Computed values

formula; symmetry; system; functional; remark; result
monoclinic hafnium oxide; P2_1/c, No. 14; complex formed by Nb incorporated on the Hf sublattice and an O vacancy defect, charge -2, spin 1/2, on the O site with 4 Hf at a mean 2.20 Å, about C1 symmetry, nucleus: Hf with 6 O at 2.07 to 2.26 Å, 3.14 Å from the atom with the most spin; PBEsol on HSE06 geometries; -; net spin on the atom (in its Voronoi cell) 0.033 electrons
a C dangling bond (backed by three Si) near the interface of SiO2 on the polar faces of 4H-SiC; -; 0.8 Å into the 4H-SiC from interface 2, the C face, (000-1), of 4H-SiC against SiO2, total charge +1, reaction: C-H → bare C + H on a nearby anion; HISS; "one path at one site in one model; the products have a lower arrangement; the same calculation in HSE06 missed its lab check"; reverse barrier 0.81 eV
amorphous In-Ga oxide (In:Ga = 1:2); -; "O atom (bonded to 2 In and 1 Ga; 3.09 Å from the defect) at interstitial H (charge -1; as a hydroxyl; nearest metals Ga at 2.4 Å, In at 2.8 Å, Ga at 2.9 Å, Ga at 3.1 Å and Ga at 3.4 Å)"; r²SCAN; "not checked against measurements; a learned potential made the glass; metals trap two of the electrons, and in HSE06 such forms are almost never as stable as charge +1; without the cell's charged background, about 0.2 eV higher per unit of positive charge; with the core hole its sign may differ"; "initial-state O 1s binding-energy shift (relative to its element's mean in the defect-free film) 0.21 eV; initial-state O 1s binding-energy shift (relative to the same atom without the defect) -0.03 eV"
gas-phase dissociative electron attachment e⁻ + Zr(SiH3)(NMe2)3 → Zr(SiH3)(NMe2)2⁻ + NMe2; -; -; r2SCAN-D4//ωB97X-D3(BJ); not checked against measurements; thermochemical threshold energy at 0 K 3.15 eV